First-principles data

Crystal & Space group & Case & Method & Result \\
\hline
CoMo$_6$Ti & C2/m & - & DFT-r2SCAN & DOS within ~0.4 eV of E$_F$ 0.732 states/eV per atom; near-E$_F$ spin polarization 8.91 %; maximum local spin moment 1.892 μB \\
La2Ir2O7 & Fd-3m & - & SCAN+rVV10 & DOS within ~0.4 eV of E$_F$ 0.394 states/eV per atom \\
HfRu$_2$Si$_2$ & I4/mmm & germanium atom occupying a silicon lattice site ($\mathrm{Ge_{Si}}$), 1/10 substitution & DFT-r2SCAN & DOS within ~0.4 eV of E$_F$ 0.359 states/eV per atom \\
A15 triniobium aluminide & - & iron atom occupying a niobium lattice site ($\mathrm{Fe_{Nb}}$), 1/24 substitution & DFT-PBEsol & DOS within ~0.4 eV of E$_F$ 1.188 states/eV per atom \\